[r2SCAN meta-GGA] ordered CdS₀.₂₅Se₀.₇₅ (Pmm2): reciprocal of the direction-averaged inverse hole effective mass = 0.280 mₑ
[r2SCAN+D3(BJ)] LaFI₂ (R3m): reciprocal of the direction-averaged inverse hole effective mass = 0.760 mₑ
[r2SCAN+D3(BJ)-ATM] C₁₄H₄S₁₂ (P1̄), (010)-plane biaxial strain: +1.2%: reciprocal of the direction-averaged inverse hole effective mass = 1.514 mₑ, strain energy Es = 0.867 meV/atom, avg. in-plane stress (+ = tension) = 0.381 GPa
[r2SCAN meta-GGA] orthorhombic Bi2Se3 (Pnma), -0.75% biaxial strain in the (001) plane: reciprocal of the direction-averaged inverse hole effective mass = 0.584 mₑ, strain energy Es = 0.574 meV/atom, avg. in-plane stress (+ = tension) = -0.384 GPa [experiment: unstrained Bi2Se3 (R-3m): hole mass = 0.12 m_e]
[DFT (PBEsol)] Ta₂NaLiS₆ (Amm2): reciprocal of the direction-averaged inverse hole effective mass = 0.972 mₑ
[r2SCAN meta-GGA] CrSrLi₂O₄ (I4̄2m) (remark: doubtful): reciprocal of the direction-averaged inverse hole effective mass = 5.331 mₑ
[r2SCAN meta-GGA] Al4BAs5 (I-4m2): reciprocal of the direction-averaged inverse hole effective mass = 0.266 mₑ
[r2SCAN+rVV10] PbMoO₄ (lead(II) molybdate) (I4₁/amd), at the lattice parameters of BaMoO₄: reciprocal of the direction-averaged inverse hole effective mass = 0.818 mₑ
[DFT-LDA] Ga₂TeSe₄ (I4/m), [001] axis strained uniaxially by +2%: reciprocal of the direction-averaged inverse hole effective mass = 1.108 mₑ
[r2SCAN+D3(BJ)] CH₇F₅N₆O₂S (P1̄), at a pressure of 3 GPa (remark: doubtful): reciprocal of the direction-averaged inverse hole effective mass = 8.563 mₑ
[HLE16] AlPGeS (P3m1), at the lattice parameters of AlPSiS: reciprocal of the direction-averaged inverse hole effective mass = 0.845 mₑ
[rVV10] C3H6Cl6Si3 (P-1): reciprocal of the direction-averaged inverse hole effective mass = 2.700 mₑ
[DFT (PBEsol)] Zn₂HgBeSe₄ (R3m): reciprocal of the direction-averaged inverse hole effective mass = 0.181 mₑ, Voigt–Reuss–Hill shear modulus = 25.10 GPa, modulus of elasticity (Hill average) = 66.39 GPa, single-crystal elastic constant C11 = 95.05 GPa, single-crystal elastic constant C12 = 41.45 GPa
[r2SCAN meta-GGA] cubic Hf3N4 (I-43d): reciprocal of the direction-averaged inverse hole effective mass = 0.520 mₑ
[r2SCAN+D3(BJ)] C₉H₇N₃OS (P1̄): reciprocal of the direction-averaged inverse hole effective mass = 4.168 mₑ
[r2SCAN meta-GGA] CsIF₆ (cesium hexafluoroiodate(V)) (R3̄m) (remark: doubtful): reciprocal of the direction-averaged inverse hole effective mass = 5.010 mₑ